DFT results

Q: What does PBE0-D3(BJ)//ωB97X-D3(BJ) give for the gas-phase dissociative electron attachment e⁻ + IrCp(C4H6) → Ir(C4H6) + Cp⁻ (ligand: butadiene) (remark: not checked against measurements)?
A: The thermochemical threshold at 0 K is 3.72 eV.

Q: What does ωB97M-V//ωB97X-D3(BJ) give for the gas-phase ion-pair formation e⁻ + Si(nBu)F3 → Si(nBu)F2⁺ + F⁻ + e⁻ (remark: not checked against measurements)?
A: The thermochemical threshold at 0 K is 10.58 eV.

Task: estimate the B2GP-PLYP-D3(BJ)//ωB97X-D3(BJ) result for the gas-phase dissociative electron attachment e⁻ + MoMeF2 → MoF2⁻ + CH3 (remark: not checked against measurements; a ground state's spin is unsure).
Answer: thermochemical threshold at 0 K 1.25 eV

Q: What does B2GP-PLYP-D3(BJ)//ωB97X-D3(BJ) give for the gas-phase dissociative ionization e⁻ + Ni(CO)2(PF3) → Ni(CO)(PF3)⁺ + CO + 2 e⁻ (remark: not checked against measurements; the double hybrid and the other functionals disagree)?
A: The thermochemical threshold at 0 K is 10.67 eV.

Task: estimate the ωB97M-V//ωB97X-D3(BJ) result for the Ge(OH)⁺ + F + 2e⁻ channel in electron ionization of gaseous GeF(OH) (remark: not checked against measurements).
Answer: thermochemical threshold at 0 K 12.45 eV

Task: estimate the B2GP-PLYP-D3(BJ)//ωB97X-D3(BJ) result for the gas-phase dissociative ionization e⁻ + InH2(tBu) → InH2 + tBu⁺ + 2 e⁻ (remark: not checked against measurements).
Answer: thermochemical threshold at 0 K 8.95 eV

Task: estimate the ωB97M-V//ωB97X-D3(BJ) result for electron-impact ion-pair formation from gas-phase WO2(OH) giving WO(OH)⁺ and O⁻ (remark: not checked against measurements).
Answer: thermochemical threshold at 0 K 13.72 eV

Task: estimate the PBE0-D3(BJ)//ωB97X-D3(BJ) result for electron-impact ion-pair formation from gas-phase AsF2 giving AsF⁺ and F⁻ (remark: not checked against measurements).
Answer: thermochemical threshold at 0 K 10.66 eV